## CrF$_{3}$ (chromium(III) fluoride) (R$\bar{3}$c)
PET-OMat-S (machine-learned potential) results
volume: 12.8 Å³/atom